Cu2Al3 (space group P-3m1), +0.8% biaxial strain in the (0001) plane
functional: r²SCAN
mean atomic volume: 14.7 Å3/atom

Co3Cu (space group I4/mmm), +0.8% biaxial strain in the (110) plane
functional: PBEsol
unit cell dimension a: 3.507 Å
unit-cell parameter c: 7.047 Å
mass density: 9.208 g/cc
mean nearest-neighbour (NN) spacing: 2.462 Å
shortest Co nearest-neighbour distance: 2.462 Å
distance from Co to its farthest first-shell neighbor: 2.498 Å

Ni₂CoCu₃P₃ (space group Amm2, No. 38), (010) biaxial strain, ε = -1.5%
functional: vdW-DF-C09
Fermi-level density of states: 0.503 states/eV per atom
strain energy: 3.578 meV/atom
mean in-plane stress (negative in compression): -3.239 GPa

AgLi₃Ce₂ (space group R3̄m, No. 166)
functional: PBEsol
mass density: 5.480 g/cc
mean nearest-neighbour (NN) spacing: 2.869 Å
unit cell dimension a: 5.351 Å
unit-cell parameter c: 14.99 Å
mean Ce-site bond distance (CN = 16): 3.331 Å